Calculated properties

## Ga₂Al₂B₃As₇ (space group I-4m2), point defect S_As (site 1 of 4), with 7.14% sulfur
DFT (r2SCAN) results
length of lattice vector a: 3.730 Å
unit-cell parameter c: 37.83 Å
mean dopant–neighbour distance over the 4 closest atoms: 2.421 Å
per-atom volume change ΔV/V0: 0.575 %

## InGa3P3Sb (space group Cm)
DFT (r2SCAN) results
length of lattice vector a: 6.987 Å
lattice constant b: 4.048 Å
unit-cell parameter c: 13.36 Å
volumetric mass density: 4.736 g/cc
average distance from each atom to its closest neighbor: 2.425 Å
average distance d_avg from Ga to the 4 nearest atoms: 2.475 Å

## tantalum sulfide (TaS₄) (space group C2/c), point defect Se_S (site 4 of 4), substituted fraction x = 1/32
r2SCAN+D3(BJ) results
length of lattice vector a: 13.35 Å
lattice constant b: 10.44 Å
unit-cell parameter c: 7.011 Å
avg. dopant–NN distance: 2.224 Å
per-atom volume change ΔV/V0: 0.451 %

## FeTeSe (space group P2/m)
DFT (r2SCAN) results
length of lattice vector a: 5.065 Å
lattice constant b: 3.744 Å
unit-cell parameter c: 6.021 Å